{"formula": "cubic W", "sg": "Im-3m", "case": "freestanding 0.46-nm-thick (111)-oriented thin film, 5-monolayer film, J ∥ [10-1], 300 K", "xc": "r²SCAN", "remark": "not checked against measurements; very sensitive to the Fermi level", "ballistic conductance per width [G₀/nm]": 2.08, "ballistic conductance per cross-sectional area [×10¹⁵ S/m²]": 0.352, "ratio to the bulk's ballistic conductance per area": 0.444, "ratio to the bulk's conductivity (at the same constant relaxation time)": 0.182}